Computed values

According to r²SCAN, Pd₃RhY₄ in Pmm2 has a modulus of rigidity (G) of 27.6 GPa, a Young's modulus of elasticity of 75.2 GPa, a Poisson's ratio of 0.36, a theoretical density of 7.35 g cm⁻³, a bulk modulus (K) of 89.5 GPa and a Ranganathan–Ostoja-Starzewski anisotropy index of 1.1.
According to r²SCAN, SnMgF₄ in Cmc2₁ has a bulk elastic modulus of 44 GPa.
According to r²SCAN, MnCrAs in F4̄3m (remark: may be wrong, to judge by measurements) has a Curie temperature T_C of 2350 K, a magnetic ordering temperature in the mean-field approximation of 3450 K, a Curie–Weiss temperature of -3720 K and a magnon energy bandwidth of 583 meV.
At the HSE level, VPtCs₂S₄ in Fddd shows a max abs(m) in Pt atomic spheres of 0.36 μB.
According to r²SCAN, CdPtF6 in P-31c has an energy separation ΔE to the next valence band of 0.00 eV.
At the r²SCAN level, Zn₆NiCo in I4/mmm shows a magnitude of C_Q(Ni) of 6.76 MHz and a highest nuclear quadrupole resonance frequency of nickel of 3.39 MHz.
At the r²SCAN level, Pd₂BaP₃ in P2₁/c shows a barium electric field gradient (V_zz) of -13.7 ×10²¹ V/m², a (V_xx − V_yy)/V_zz at the Ba site of 0.20, a magnitude of C_Q(Ba) of 78.5 MHz and a highest nuclear quadrupole resonance frequency of barium of 39.5 MHz.
According to r²SCAN, MnRuIr2 in I4/mmm has an atomic volume of 13.8 A^3/atom.
At the r2SCAN+U shifted to the HSE06 gap level, VSc₂O₅ in Pna2₁ shows an a-axis refractive index at 589 nm of 2.21, an index of refraction along b at a wavelength of 589 nm of 2.18 and a c-axis refractive index at 589 nm of 2.52.
According to r²SCAN, AlZn₂Ag₂ in C2/c has a real part of the dielectric constant at a wavelength of 633 nm of -2.2 and a dielectric loss factor ε″ at 633 nm wavelength of 28.
According to r2SCAN+rVV10, Y₄SbAs₂Te in P2/m has a bulk elastic modulus of 76 GPa.
At the r²SCAN level, AlCoY₃S₇ in P6₃ shows a m_e* (∥ ab) of 28 m_0 and a m_e* along c of 3.2 m_0.
At the r²SCAN level, calcium hexafluoroarsenate in I4̄2d shows a convex hull distance ΔE_hull of 0.0 meV/atom, a cohesive energy E_c of 3.94 eV per atom and a theoretical density of 2.94 g cm⁻³.
At the r2SCAN+rVV10 level, Tl₃FrCl₄ in Cmmm shows an energy separation ΔE to the next valence band of 0.26 eV.
According to r²SCAN, Mo2FeGaN in P4/mmm has a Mo 4d contribution to N(E_F) in states per eV per Mo atom of 0.81, a Fe 3d contribution to N(E_F) in states per eV per Fe atom of 0.60, a Ga 4s contribution to N(E_F) in states per eV per Ga atom of 0.007, a Ga 4p contribution to N(E_F) in states per eV per Ga atom of 0.087 and a N 2p contribution to N(E_F) in states per eV per N atom of 0.030.
At the r²SCAN level, Ca₃SbO₆ in C2/m shows an atomic volume of 13.7 A^3/atom.